## Cu Σ5(310) grain boundary
LDA (SIESTA, unrelaxed, minimal basis) results
specific resistance: 0.1159 fΩ m²

## second configuration of the Σ9(221) grain boundary in molybdenum
r2SCAN (our DFT code, on a learned potential's structure, cutoff ev: 500, mesh ang: 32, transmission mesh ang: 180) results
specific resistance: 0.9441 fΩ m²

## Ru (21-30) grain boundary (structure 2)
LDA (CP2K, on a learned potential's structure) results
specific resistance: 1.030 fΩ m²

## (10-11) GB in Ru with S inserted in interstice 2
r2SCAN (CP2K, on a learned potential's structure, mesh ang: 40, transmission mesh ang: 240) results
specific resistance: 0.6896 fΩ m²

## Σ11(113) grain boundary in molybdenum with carbon occupying interstitial position 2
LDA (CP2K, on a learned potential's structure) results
specific resistance: 1.019 fΩ m²

## a Σ13(320) grain boundary in Mo with S for its roomy atom and S for its tight atom
LDA (SIESTA, on a learned potential's structure, basis: double-ζ polarised, mesh ang: 28, transmission mesh ang: 130) results
specific resistance: 0.94 fΩ m²

## a (10-14) grain boundary in Ru with C in hole 1
LDA (CP2K, unrelaxed, minimal basis) results
specific resistance: 0.5057 fΩ m²